vdW-DF3-opt2 run on TiPdPtTe3Se3 (space group R3) (remark: doubtful: it relaxed to a cell whose proportions differ from the given one's by over 8%) finished: ΔE_mix vs. R3 Ti₂PdTe₃Se₃ and R3 PdPt₂Te₃Se₃ = 57.59 meV atom⁻¹